Simulation summary

crystal & space group & functional & result \\
\hline
K3TlS3 & C2/m & r²SCAN+rVV10 & number of electrons in occupied 3p states per K atom 6.0; DOS-weighted average of E − E_VBM over occupied K 3p states -12.88 eV; number of electrons in occupied 6s states per Tl atom 1.2; DOS-weighted average of E − E_VBM over occupied Tl 6s states -6.00 eV; number of electrons in occupied 6p states per Tl atom 1.6; number of electrons in occupied 3p states per S atom 5.0 \\
Sr2NiSbO6 & I4/m, no. 87 & r²SCAN + spin-orbit coupling & spin-only saturation magnetization μ₀M_s 0.10 T \\
ScHf2Pd4Ge4 & Immm & r2SCAN meta-GGA & Pd–Ge nearest-neighbor distance 2.45 Å; Sc–Ge nearest-neighbor distance 2.87 Å; Hf–Ge nearest-neighbor distance 2.90 Å \\
ordered Hg0.5Zn0.5Te & R3m, no. 160 & r²SCAN+rVV10 & atomic volume 31.3 A^3/atom \\
LaCo2AsN & Cmcm, no. 63 & r2SCAN meta-GGA & principal EFG component V_zz at the N site 1.36 ×10²¹ V/m²; EFG asymmetry parameter η at the N site 0.25; N quadrupolar coupling constant C_Q (absolute value) 0.674 MHz; highest zero-field quadrupole resonance frequency of the N nuclei 0.547 MHz \\
Ba2MnPd3Sb4 & P-4m2, no. 115 & r²SCAN+rVV10 & Pd–Sb nearest-neighbor distance 2.71 Å; Mn–Sb nearest-neighbor distance 2.76 Å; Ba–Sb nearest-neighbor distance 3.58 Å \\
MgRhPd14 & Amm2, no. 38 & r2SCAN meta-GGA & orbital-resolved DOS at E_F for Rh 4d (eV⁻¹ per Rh atom) 1.36; orbital-resolved DOS at E_F for Pd 4d (eV⁻¹ per Pd atom) 1.07 \\
Ni5Ga2Ge & I4/mmm, no. 139 & r2SCAN meta-GGA & plasma frequency 3.91 eV; root-mean-square Fermi velocity 4.04 ×10⁵ m/s; product of resistivity and mean free path 13.9 ×10⁻¹⁶ Ω m²; minimum plasma energy ħω_p 3.83 eV; ħω_p (max) 4.09 eV; resistivity–mean free path product along the best axis 13.8 ×10⁻¹⁶ Ω m² \\
disilver oxalate (AgCO2) & P21/c, no. 14 & r2SCAN meta-GGA & m_e* (DOS) 7.1 mₑ; N_c at 300 K 4.8e+20 cm^-3; energy offset of the second conduction band from the first 0.00 eV; effective hole mass 3.2 mₑ; density of states effective mass of holes 10 mₑ; effective density of states in the valence band at 300 K 8.3e+20 cm^-3 \\
NaCl-type lutetium monobismuthide & - & r²SCAN+rVV10 & real part of the dielectric function at 633 nm 11; imaginary relative permittivity (2nk) at 633 nm 15 \\
TaW2 & I4/mmm & r2SCAN meta-GGA & ⟨V_Bader⟩(Ta) 14.5 Å3; ⟨V_Bader⟩(W) 17.4 Å3 \\
Eu2FeN3 & P-1, no. 2 & r2SCAN meta-GGA & atomic volume 14.1 A^3/atom \\
Rb4OTe & Cmcm, no. 63 & r²SCAN+rVV10 shifted to the HSE06 gap & calculated energy difference ΔE (absorption onset minus band gap) 0.18 eV; direct absorption edge (α = 10 μm⁻¹) 3.37 eV; direct-transition absorption coefficient α(589 nm) 0.00 per μm; ideal solar cell efficiency for a 0.5 μm thick absorber with direct absorption only 13.1 % \\
Rb2Sn3Cl8 & C2/m, no. 12 & r²SCAN+rVV10 & enthalpy of formation -1.51 eV per atom \\
C15H10O2 & P-1, no. 2 & r²SCAN+rVV10 & enthalpy of formation -0.09 eV per atom \\
Tl2CeAcSe4 & P2/m, no. 10 & r²SCAN+rVV10 & electron effective mass m* 10.00 mₑ \\
RbLiCoCl4 & P21/m, no. 11 & r²SCAN+U+rVV10 shifted to the HSE06 gap & direct absorption edge (α = 1 μm⁻¹) 4.66 eV; calculated energy difference ΔE (absorption onset minus band gap) 0.16 eV; direct absorption edge (α = 10 μm⁻¹) 5.71 eV; direct-transition absorption coefficient α(589 nm) 0.00 per μm; ideal solar cell efficiency for a 0.5 μm thick absorber with direct absorption only 0.0 % \\
LaPd6Si4 & P-6m2, no. 187 & r2SCAN meta-GGA & number of electrons in occupied 3p states per Si atom 2.8; E_F-referenced center of mass of the occupied Si 3p partial DOS -4.22 eV \\
SrMgRhZn & R3m, no. 160 & r2SCAN meta-GGA & Zn quadrupolar coupling constant C_Q (absolute value) 20.7 MHz; highest zero-field quadrupole resonance frequency of the Zn nuclei 6.21 MHz \\
TmPt2Si & Pnma, no. 62 & r2SCAN meta-GGA & real part of the dielectric function at 633 nm 7.6; imaginary relative permittivity (2nk) at 633 nm 21 \\
In2NpO6 & P42/mnm, no. 136 & r2SCAN meta-GGA & m_e* (DOS) 2.6 mₑ; N_c at 300 K 1.1e+20 cm^-3; CB1–CB2 separation within the CBM spin channel 0.03 eV; density of states effective mass of holes 33 mₑ; effective density of states in the valence band at 300 K 4.8e+21 cm^-3; valence-band separation E_v1 − E_v2 within the VBM spin channel 0.00 eV \\
Au8In2Sb & C2/m, no. 12 & r2SCAN meta-GGA & orbital-resolved DOS at E_F for Au 5d (eV⁻¹ per Au atom) 0.078; orbital-resolved DOS at E_F for In 5s (eV⁻¹ per In atom) 0.097; orbital-resolved DOS at E_F for In 5p (eV⁻¹ per In atom) 0.35; orbital-resolved DOS at E_F for Sb 5s (eV⁻¹ per Sb atom) 0.031; orbital-resolved DOS at E_F for Sb 5p (eV⁻¹ per Sb atom) 0.56 \\
Li4Sr3Sn2N6 & C2/m, no. 12 & r²SCAN + spin-orbit coupling & hole-band spin splitting 0.00 meV; valence-band spin-splitting constant 0.00 eV Å; conduction-electron spin splitting 0.00 meV; spin-splitting coefficient α_CB 0.00 eV Å \\
Rb4PdSbCl12 & P4/mmm, no. 123 & HSE06 hybrid DFT & calculated E_g (one spin channel) 2.50 eV \\
Ac2P3N7 & C2/c, no. 15 & r2SCAN meta-GGA & principal EFG component V_zz at the Ac site 23.5 ×10²¹ V/m²; EFG asymmetry parameter η at the Ac site 0.15 \\
Mg3Ag4In2 & P-3m1, no. 164 & r2SCAN meta-GGA & calculated electronic band gap 0.00 eV \\
Tl4Pa3NbO12 & Im-3m & r²SCAN + spin-orbit coupling & valence-band Δ_SO 0.042 eV; hole-band spin splitting 0.00 meV; valence-band spin-splitting constant 0.00 eV Å; conduction-electron spin splitting 0.00 meV; spin-splitting coefficient α_CB 0.00 eV Å \\
Li3InAs2 & Ibam & HSE06 hybrid DFT & calculated electronic band gap 0.86 eV \\
Ba4Ir2O9 & P-3m1 & r2SCAN meta-GGA & orbital-resolved DOS at E_F for Ba 5d (eV⁻¹ per Ba atom) 0.032; orbital-resolved DOS at E_F for Ir 5d (eV⁻¹ per Ir atom) 0.65; orbital-resolved DOS at E_F for O 2p (eV⁻¹ per O atom) 0.12 \\
Sr3Ni2O5 & Immm, no. 71 & r²SCAN+U & b-axis electron effective mass 0.31 mₑ; electron effective mass along the c axis 3.8 mₑ; effective electron mass in the a direction 13 mₑ \\
RuVCl6 & P31m, no. 157 & r²SCAN+U+rVV10 & calculated direct band gap 0.17 eV \\
MgTlBi & Pnma, no. 62 & r²SCAN+rVV10 & Bader partial charge averaged over Mg sites 1.49 e; Bader partial charge averaged over Tl sites 0.18 e; Bader partial charge averaged over Bi sites -1.68 e \\